First-principles data

Formula	Symmetry	System	Method	Remark	Result
amorphous In-Ga-Zn oxide (In:Ga:Zn = 2:3:1)	-	O atom (bonded to 2 In and 1 Ga; to 2 In and 2 Ga without the defect; 3.92 Å from the defect) at interstitial H (charge -1; as a hydroxyl; nearest metals Ga at 2.4 Å, Ga at 2.5 Å, In at 2.6 Å, Ga at 2.7 Å and In at 2.9 Å)	DFT-r2SCAN	such values missed their lab check; a learned potential made the glass; it may ionize in a larger cell; metals trap two of the electrons, and in HSE06 such forms are almost never as stable as charge +1	quadrupole coupling C_Q of ¹⁷O 3.59 MHz; field-gradient asymmetry η 0.45
adsorbed CH₃CH₂I → adsorbed CH₂CH₂I + adsorbed H on Ir(111) bearing 2.5 Me-amd ligands per nm²	-	1.61 nm² cell, Me-amd: N,N'-dimethylacetamidinate	r²SCAN+rVV10//rev-vdW-DF2	not checked against measurements	reaction energy (each species adsorbed separately) -0.21 eV
CoFe	Pm3̄m	in shear on (110) along [1-11], other stresses relaxed	DFT-PBEsol	this method missed its lab check	ideal shear strength (first peak of the true stress) 7.79 GPa; ratio of the ideal strength to the shear modulus 0.108
a-InGaO (In:Ga = 1:5)	-	O atom (bonded to 3 Ga; 3.24 Å from the defect) at an O vacancy (charge 0; the missing O was bonded to 1 In and 2 Ga; nearest metals Ga at 1.5 Å, In at 1.8 Å, Ga at 2.3 Å, Ga at 3.2 Å and Ga at 3.4 Å)	LAK on r²SCAN geometries	such values missed their lab check; a learned potential made the glass	quadrupole coupling C_Q of ¹⁷O 4.42 MHz